First-principles data

α-germanium(II) telluride [R3m], Br substituting for Te (BrTe) by HSE (remark: this method missed its lab check) => upper limit of the stable charge-state range 1 e, lowest stable net charge 0.00 e
zinc-blende Ge$_{0.5}$Si$_{0.5}$, Ta substituting for Ge (TaGe) by r2SCAN with HSE06 band edges (remark: a charge may not be stable) => upper limit of the stable charge-state range 1 e